At the r2SCAN molecular dynamics level, the recoil ejection of Hf from the surface of initially bare monoclinic HfO2(-111), then modified (O replaced by S: 6.9 per nm²) (kick along the outward normal to the Hf atom, which has 5 Hf-S bonds to the surface and lies 1.21 Å below the highest atom, 1.31 nm² cell at 0 K, one trajectory after a recoil of 16.09 eV, the departing fragment being the kicked atoms with any ligands that hung on them, less any that have broken away) shows a magnetic moment within the departing fragment's atomic spheres (at 109.37 fs) of 0.00 μB, a magnetic moment within the departing fragment's atomic spheres (at 133.37 fs) of 0.00 μB and a magnetic moment within the departing fragment's atomic spheres (at 232.68 fs) of 0.08 μB.